Compound	Functional	Remark	Result
Zr diffusion in bulk fcc Al	PBEsol	the same calculation in r2SCAN missed its lab check	Ea (diffusion, incl. any defect formation) 1.95 eV
In lattice diffusion in face-centred cubic Rh	RPBE	the same calculation in r2SCAN missed its lab check	Ea (diffusion, incl. any defect formation) 3.17 eV
P diffusion along the symmetrical [1-10] tilt boundary (Σ = 3, (111) boundary plane) in face-centred cubic Ir	RPBE	the same calculation in r2SCAN missed its lab check	Q along [1-10] (formation + migration) 1.81 eV; Q along [11-2] (formation + migration) 1.81 eV; activation energy in the easiest direction minus the bulk value -0.25 eV; difference between grain-boundary and bulk activation energies plus segregation energy (lowest-barrier direction) -0.43 eV
F diffusion along the symmetric tilt grain boundary of hcp Ru with boundary plane (20-21) and tilt axis [1-210]	RPBE	the same calculation in r2SCAN missed its lab check	Q along [1-210] (formation + migration) 1.97 eV; Q along [10-1-4] (formation + migration) 3.55 eV; activation energy in the easiest direction minus the bulk value 0.02 eV; difference between grain-boundary and bulk activation energies plus segregation energy (lowest-barrier direction) -1.51 eV
Nb solute diffusion in the bcc Mo lattice	r²SCAN	this method missed its lab check	Ea (diffusion, incl. any defect formation) 4.44 eV